Simulation summary

- pristine Ge(100) in the p(2×2) buckled-dimer reconstruction after an uptake of 1.6 Cl atoms nm⁻², recoil ejection of Cl from the surface, outward normal impulse on an outermost chlorine atom bound to 1 surface germanium atom, recoil energy 4.011 eV, one trajectory in a 1.28 nm² simulation cell at 0 K: r²SCAN molecular dynamics normal kinetic energy of the Cl atom at 13.16 fs 3.07 eV, normal kinetic energy of the Cl atom at 24.93 fs 2.16 eV, normal kinetic energy of the Cl atom at 42.28 fs 1.31 eV, normal kinetic energy of the Cl atom at 64.3 fs 0.83 eV, normal kinetic energy of the Cl atom at 90.46 fs 0.61 eV